Computed values

tetragonal Ga3ZnPt4Sr2 in P-4m2, No. 115 by DFT-r2SCAN => width of hyperbolic range 0.00 eV, mean interband ε2 from 800 to 2500 nm 40
Sr3Mg4Pd4 in Immm by DFT-r2SCAN => width of hyperbolic range 0.00 eV, mean interband ε2 from 800 to 2500 nm 35
monoclinic Pd2Y2Si in C2/c, No. 15 by DFT-r2SCAN => width of hyperbolic range 0.00 eV, mean interband ε2 from 800 to 2500 nm 38
rhombohedral TaRb2Po3O12 in R-3m, No. 166 by DFT-r2SCAN => width of hyperbolic range 0.00 eV, mean interband ε2 from 800 to 2500 nm 2.4
tetragonal Cu4BaSi2 in I4/mcm, No. 140 by DFT-r2SCAN => width of hyperbolic range 0.00 eV, mean interband ε2 from 800 to 2500 nm 16
monoclinic Au5Ag2La4 in P2/m, No. 10 by DFT-r2SCAN => width of hyperbolic range 0.00 eV, mean interband ε2 from 800 to 2500 nm 40
monoclinic Sn4SbTe2S in P2/m, No. 10 by r2SCAN+rVV10 => width of hyperbolic range 0.00 eV, mean interband ε2 from 800 to 2500 nm 32
orthorhombic Al2HfSc in Cmmm, No. 65 by DFT-r2SCAN => width of hyperbolic range 0.00 eV, mean interband ε2 from 800 to 2500 nm 31
orthorhombic CoY2C in Immm, No. 71 by r2SCAN+rVV10 => width of hyperbolic range 0.15 eV, mean interband ε2 from 800 to 2500 nm 23
tetragonal ZnPd4Y2Ge3 in P-4m2, No. 115 by DFT-r2SCAN => width of hyperbolic range 0.00 eV, mean interband ε2 from 800 to 2500 nm 34
tetragonal AlPd4La2Ge3 in P-4m2, No. 115 by DFT-r2SCAN => width of hyperbolic range 0.00 eV, mean interband ε2 from 800 to 2500 nm 31
rhombohedral AuHf4C2N in R-3m, No. 166 by DFT-r2SCAN => width of hyperbolic range 0.00 eV, mean interband ε2 from 800 to 2500 nm 29